LDA run on Zr2PS2 (R-3m), sheet, 1 layer finished: cleaving energy = 0.30 J m⁻²
PET-OMat-S+D3(BJ) (machine-learned potential) run on orthorhombic gallium aluminum sulfide GaAlS3 (Cmc2_1), 2D sheet, 2 layers finished: cleaving energy = 0.33 J m⁻²